DFT results

Au2AgPd2Sn (P-4m2) by GGA-PBEsol => lowest Γ-point phonon frequency excluding acoustic modes (imaginary reported as negative) 63.03 cm^-1
Ba-Ni-Cu compound BaNiCu₂ (R3m) by HSE06 hybrid DFT => lowest Γ-point phonon frequency excluding acoustic modes (imaginary reported as negative) 43.56 cm^-1
Na2NiZnO4 (P2/m), +2.4% uniaxial strain along [100] by r2SCAN meta-GGA => lowest Γ-point phonon frequency excluding acoustic modes (imaginary reported as negative) 115.3 cm^-1
ruthenium zinc gallium germanide Ru₄Zn₂GaGe (P4/mmm) by SevenNet-l3i5 (machine-learned potential) => lowest Γ-point phonon frequency excluding acoustic modes (imaginary reported as negative) 62.34 cm^-1